Si (No. 141), neutral O at an interstitial site, +1% biaxial strain in the (001) plane, 32-atom supercell
functional: DFT (PBE)
maximum host-atom displacement: 0.416 Å

CsAlO2 (Fd-3m), neutral Al interstitial, 32-atom cell
functional: DFT (PBE)
maximum host-atom displacement: 1.011 Å

Ge2Si5C (I-4), neutral Li interstitial, 32-atom cell
functional: DFT (r2SCAN)
maximum host-atom displacement: 0.133 Å

GaP (gallium phosphide) (No. 166), neutral Li at an interstitial site, 28-site supercell
functional: DFT (PBE)
maximum host-atom displacement: 0.143 Å

hcp Ir (No. 194), neutral Ir interstitial, 36-site supercell
functional: DFT (r2SCAN)
maximum host-atom displacement: 1.111 Å

WO3 (tungsten oxide) (No. 65), neutral Cu at an interstitial site, +0.75% biaxial strain in the (110) plane, 32-atom supercell
functional: DFT (PBEsol)
maximum host-atom displacement: 0.042 Å

ordered MoSSe0.5Te0.5 (No. 156), neutral Mo interstitial, 24-site supercell
functional: rev-vdW-DF2
remark: doubtful: the cells may differ in a second way, such as a distortion that only some of them made, so their differences needn't come from the stated change
maximum host-atom displacement: 1.055 Å

ordered HfSe1.5Te0.5 (No. 11), neutral O at an interstitial site, 24-site supercell
functional: PBE+D3(BJ)
maximum host-atom displacement: 0.838 Å

TiSnSe4 (titanium tin selenide) (No. 156), neutral Ti interstitial, 24-site supercell
functional: rVV10
maximum host-atom displacement: 0.210 Å

HgZnSeSO8 (No. 6), neutral H at an interstitial site, 24-site supercell
functional: DFT (PBEsol)
maximum host-atom displacement: 0.583 Å

ordered MgSe0.25Te0.75 (No. 8), neutral Cu at an interstitial site, 32-site supercell
functional: DFT (PBE)
maximum host-atom displacement: 0.439 Å

β-Li3PO4 (Pmn21), neutral Li interstitial, 32-atom cell
functional: DFT (PBE)
maximum host-atom displacement: 1.540 Å